First-principles data

compound & case & functional & remark & length of the shortest adsorbate-to-surface C-Ti bond [angstrom] \\
\hline
pyrrole adsorbed on TiN(111), with a full layer of O in the places of the next N & coverage 1.08 per nm², intact & rev-vdW-DF2 & an idealized termination; a bond of the surface opens & 2.34 \\